Computed values

carbon (C) (#227), point defect Al_C, defect charge +1, spin magnetic moment 2 μ_B by r2SCAN meta-GGA (remark: rough, as its spin state depends on the k-points) => shortest Al–C interatomic distance 1.76 angstrom, Al–C distance (2nd to 4th nearest C atoms) 1.80 angstrom